Calculated properties

compound; symmetry; case; theory; remark; result
α-cristobalite SiO₂(101) slab terminated by 4.9 single Si–OH groups per nm² of surface; -; etch step (*O)3SiF + CH3F(g) → (*O)2SiF2 + *OCH3 (CH3F breaking the Si-O back bond), periodic slab with a lateral area of 1.63 nm²; r2SCAN+rVV10; this method missed its lab check on barriers; "activation barrier (from the adsorbed state) 2.74 eV; transition-state energy (relative to the separated reactants) 2.28 eV; reverse barrier 2.15 eV"
zinc-blende BP; F4̄3m; substitutional Sn impurity at the P site, charge state -1, free-carrier scattering neglected; HSE06 (partly with r2SCAN force constants) + T-matrix and Boltzmann transport; the same calculation in r2SCAN missed its lab check on dopants that give free carriers; "lattice thermal conductivity at 300 K (1e17 defects/cm³) 528 W/(m K); lattice thermal conductivity at 300 K (1e18 defects/cm³) 483 W/(m K); lattice thermal conductivity at 300 K (1e19 defects/cm³) 350 W/(m K); lattice thermal conductivity at 300 K (1e20 defects/cm³) 161 W/(m K); lattice thermal conductivity at 300 K (1e21 defects/cm³) 49.9 W/(m K)"
the second intermediate in the aqueous cleavage of the Ta-O bond of TaO(OH)2-OTaO(OH)2 (a cluster model of Ta2O5) by H2SO4; -; "3 further explicit waters, etchant at 1 mol/L, its parts already together, a path on which the metal first binds the new group; at this point: with the bond whole and a new group other than water on the metal"; ωB97M-V/SMD//B3LYP-D4; -; "Ta-O Wiberg bond order (bond to the leaving group) 0.48; intrinsic atomic orbital charge on the central Ta 2.01 e; intrinsic atomic orbital charge on the leaving O -0.81 e"
H-terminated Si(001)-(2×1); -; reaction SiHCl(g) + H* → SiH2Cl* (insertion in a surface bond) at a surface Ge atom next to Si, 2.36 nm² slab cell; ωB97M-V//r2SCAN+rVV10; "not checked against measurements; a lower path may exist"; "activation barrier (from the adsorbed state) 0.42 eV; transition-state energy (relative to the separated reactants) -0.35 eV; reverse barrier 2.09 eV"
amorphous Ta₂O₅ (4.7 OH/nm²) after the reaction Mo(CO)₆ → Mo(CO)₅* + CO; -; H2 adsorbed, lateral cell area: 1.27 nm²; transition-state theory on ωB97M-V//r2SCAN+rVV10; "not checked against measurements; one patch of a glass that a learned potential made; the slab has a lower form"; "Arrhenius activation energy of molecular desorption (250 °C) 0.09 eV; log10 of the rate constant of molecular desorption in s⁻¹ (150 °C) 11.6; log10 of the rate constant of molecular desorption in s⁻¹ (250 °C) 11.8; log10 of the rate constant of molecular desorption in s⁻¹ (350 °C) 12.0; log10 of the rate constant of molecular desorption in s⁻¹ (450 °C) 12.0"
AsH₃ on the 0.5 ML threefold-O (2×1) precovered W(110) surface; -; adsorbed without dissociation, 0.88/nm²; RPBE; at best metastable, as a reacted form is lower in r2SCAN+rVV10; shortest bond from adsorbate As to surface W 2.70 Å
w-AlN; -; pair made of interstitial H and a substitutional O impurity at the N site, most stable geometry for each charge state; HSE06; "the pair may not be bound; not checked against measurements"; "transition level above the valence band top at a hydrostatic volume change of -1.5% (+2/0) 2.396 eV; transition level above the valence band top at a hydrostatic volume change of +1.5% (+2/0) 2.450 eV; transition level above the valence band top at -2% biaxial strain in the (001) plane (+2/0) 2.483 eV; transition level above the valence band top at +2% biaxial strain in the (001) plane (+2/0) 2.336 eV; transition level above the valence band top at -1% strain under uniaxial stress along [100] in the most favourable orientation (+2/0) 2.442 eV; transition level above the valence band top at +1% strain under uniaxial stress along [100] in the most favourable orientation (+2/0) 2.410 eV"
slab model of the tetragonal ZrO₂ (001) surface (P42/nmc, free-standing, 6 cation layers); -; indices based on a 3.6 × 3.6 × 5.2 Å unit cell, F substituted for 1 O per 26 Å² on each face, 2 F per O removed; PBEsol on r2SCAN+rVV10 geometries; "not checked against measurements; the film left that phase as it relaxed, and what it became depends on the search"; "excess energy per surface area (mean of both faces, relative to the crystal and free HF and H2O at 0 K) -0.140 J/m²; energy relative to the bulk monoclinic (P21/c) phase and free HF and H2O at 0 K 40.9 meV per cation; energy change from the bare film (per O replaced by 2 F, taking up HF and giving off H2O, negative if favorable) -2.410 eV; magnitude of the difference between its faces' vacuum levels 0.00 eV"